Si_Ga near the SiO2/GaN polar-face interfaces (in the GaN, 3.3 Å away from interface 1 with SiO2, gallium face (0001)) was studied in TASK (remark: one site in one model; the same calculation in HSE06 missed its lab check), where its transition level above valence band of GaN (+1/0) equals 2.36 eV.
near-interface O vacancy in Al2O3/GaN(0001) (amorphous Al2O3 on GaN(000-1) (N face), interface no. 2, 1.1 Å from the interface into the Al2O3) was studied in r2SCAN (remark: one site in one model; a nearby site is lower; a lower state of another sort isn't counted; a lower structure may be missing; the same calculation in HSE06 missed its lab check), where its transition level above valence band of GaN (+2/+1) equals 0.66 eV.
Si on Ga's site with added H near the interface of Si3N4 on the polar faces of GaN (in the GaN, 0.8 Å away from interface 1 with Si3N4, gallium face (0001)) was studied in HISS (remark: one site in one model; its depth differs with its charge; the same calculation in HSE06 missed its lab check), where its transition level above valence band of GaN (+2/0) equals 3.16 eV.
an interfacial N dangling bond backed by three Ga, with F added, in Al2SiO5/GaN(0001) (in the GaN, 1.2 Å away from interface 2 with Al2SiO5, nitrogen face (000-1)) was studied in r2SCAN (remark: one site in one model; one charge is only metastable; a lower structure may be missing; the passivant doesn't stay bonded at the defect; the defect moves or rebonds away from this site; its depth differs with its charge; the same calculation in HSE06 missed its lab check), where its transition level above valence band of GaN (0/-1) equals -0.47 eV.